With r²SCAN+U, we obtain for tetragonal SrRuO₄ in I4₁/a, No. 88 a net spin moment of 0.00 μ_B/atom.
Calculations on Al4GeO8 in C2/m with HSE06 yield a theoretical minimum direct energy gap of 6.01 eV.